amorphous Al2O3 surface with 7.2 OH groups per nm², band of the Al-O stretch of OH bonded to Al (mixed with the bend of OH bonded to Al; motion of the slab's own bonds; the 2nd highest in wavenumber of 3 such; one mode per cell), supercell cross-section 1.1 nm²; rev-vdW-DF2 (remark: one small patch, and a learned potential made the glass); bond length averaged over the stretching bonds: 1.749 Å
F_O in amorphous In-Zn oxide (In:Zn = 1:1), on O site, pre-defect bond distances to Zn/In/In = 1.96/2.02/2.14 Å; HSE06 (remark: a learned potential made the glass; not checked against measurements; one site in one model); O vacancy filling energy relative to ½F2 (q = 0 empty, q = +1 filled, E_F at the CBM, negative if exothermic): -4.50 eV; O vacancy filling energy relative to ½F2 (q = +2 empty, q = +1 filled, E_F at the CBM, negative if exothermic): -4.27 eV
gas-phase reaction TaCl4(NC4H8) → TaCl4 + NC4H8, NC4H8: pyrrolidino; a collision-limit estimate on ωB97M-V//PBE0-D3(BJ) (remark: not checked against measurements); upper bound on log10(k∞/s⁻¹) at 200 °C: -13.5; upper bound on log10(k∞/s⁻¹) at 300 °C: -7.7; upper bound on log10(k∞/s⁻¹) at 400 °C: -3.6
ordered Hf0.5Zr0.5O2 in Pc, monoclinic, Fe replacing Hf, polar orthorhombic phase, Hf and Zr in alternate (001) planes, charge 0, spin 3, about C1 symmetry, nucleus: Fe with 6 O at 2.03 to 2.09 Å, part of the defect and with the most spin; r2SCAN on HSE06 geometries (remark: transition-metal guests' couplings missed their lab check; a lower, rearranged state exists; the orbital term is left out, and may be large); ⁵⁷Fe isotropic HFC constant: -14.6 MHz; iron-57 axial hyperfine constant (A∥ − A_iso)/2: 0.10 MHz
hydroxylated monoclinic HfO2(-111), with 2.3 terminal OH and 2.3 bridging OH per nm², band of the symmetric Hf-O stretch of OH bonded to two Hf (mixed with the symmetric Hf-O stretch of O bonded to two Hf; skeletal bend at Hf bonded to two Cl and three O; one mode per cell) at the reacting site before the step (O)2HfCl2* + H2O → (O)2HfCl(OH)* + HCl (earlier: HfCl4 binds at O-H and loses Cl as HCl, then the grafted group loses Cl as HCl to another O-H), 1.3 nm² cell; rev-vdW-DF2; bond length averaged over the stretching bonds: 2.132 Å
gas-phase reaction GaH2(OEt) → GaH2 + OEt; a collision-limit estimate on PBE0-D3(BJ) (remark: not checked against measurements); upper bound on log10(k∞/s⁻¹) at 200 °C: -22.3; upper bound on log10(k∞/s⁻¹) at 300 °C: -15.2; upper bound on log10(k∞/s⁻¹) at 400 °C: -10.2
•N≡Ga3 center near the interface of Al2O3 on Al0.25Ga0.75N(0001), 1.0 Å into the Al0.25Ga0.75N from interface 2, the N face, (000-1), of Al0.25Ga0.75N against Al2O3, total charge +1, reaction: among the atoms of N-H + H on an anion, a step that breaks N-H and O-H and forms N-H and O-H; r2SCAN + harmonic transition-state theory (remark: one path at one site in one model; a more direct path may be much lower; a higher saddle may be missing; only H's modes are counted; no tunnelling; not checked against measurements); forward H/D kinetic isotope effect at 125 °C: 1.6; forward H/D kinetic isotope effect at 400 °C: 1.5; factor by which the reverse reaction is faster with hydrogen than with deuterium at 125 °C: 1.6; factor by which the reverse reaction is faster with hydrogen than with deuterium at 400 °C: 1.5
OH-terminated amorphous SiO2 (4.1 OH nm⁻²), bis(2,4-dimethylpentadienyl)ruthenium adsorbed on a full inhibitor layer of bis(dimethylamino)dimethylsilane (bound by SiMe2(NMe2)2 + H* → SiC4H12N* + C2H7N; 2.1 per nm²), simulation cell cross-section 1.45 nm²; r2SCAN+rVV10 (remark: one patch of a glass that a learned potential made; the slab has a lower form); d_min(H_molecule–O_surface): 2.53 Å; h(Ru) of the precursor above the uppermost heavy atom of the unperturbed layer: 1.3 Å; adsorbate net charge from Bader analysis: 0.01 e
a-In–Ga–Zn–O with cation ratio In:Ga:Zn = 1:1:4, O atom (neighbours Ga at 1.92 Å (which has 4 O), Ga at 1.98 Å (4 O), Zn at 2.06 Å (4 O), Zn at 2.09 Å (4 O); 1.46 Å from the defect) at an O vacancy (charge +2; the missing O was bonded to 1 In, 1 Ga and 2 Zn; nearest metals Zn at 1.7 Å, Zn at 2.1 Å, Ga at 2.3 Å, In at 2.7 Å and Zn at 3.1 Å), 1 eV line broadening, absolute energy scale set by the measured peak of ZnO; r2SCAN with a full core hole (remark: not checked against measurements; a learned potential made the glass); σ_abs at the only O K-edge peak: 1.56 Mb
bare Ru(0001), reaction Ta(NMe2)5 → C10H29N5Ta* + H* (by C-H scission; Ta(NMe2)5 = pentakis(dimethylamido)tantalum) at a full inhibitor layer of acetic acid (bound by AcOH → C2H3O2* + ½ H2; 7.6 per nm²), less one molecule per cell,, 1.57 nm² cell; optB88-vdW//r2SCAN+rVV10 (remark: not checked against measurements; a product has no bond to the surface, and might desorb); E(adsorbed products) − E(separated reactants): 0.08 eV
the gas-phase reaction P(vinyl)3 → P(vinyl)2 + vinyl; CCSD(T)//PBE0-D3(BJ) (remark: not checked against measurements); BDE at 298 K: 307.9 kJ/mol
SiH3OC(CF3)(CHC(CF3)(O)) on Cu(111); detailed balance with unit sticking on optB88-vdW//rev-vdW-DF2 (remark: the same calculation in rev-vdW-DF2 missed its lab check on binding energies); log10 k_des (s⁻¹) at 200 °C: 8.7; log10 k_des (s⁻¹) at 300 °C: 10.5; log10 k_des (s⁻¹) at 400 °C: 11.6